derived from HSE06, and from the study of self-trapping (r2SCAN+rVV10, with the carrier's self-interaction removed), with any spin-orbit correction run on zircon-type HoVO₄ (remark: 4f levels left out) finished: calculated band gap (including any spin-orbit correction) minus the self-trapped hole level depth = 3.66 eV
derived from HSE06, and from the study of self-trapping (r2SCAN, with the carrier's self-interaction removed), with any spin-orbit correction run on MgB2O4 (C2/c) finished: calculated band gap (including any spin-orbit correction) minus the self-trapped hole level depth = 6.40 eV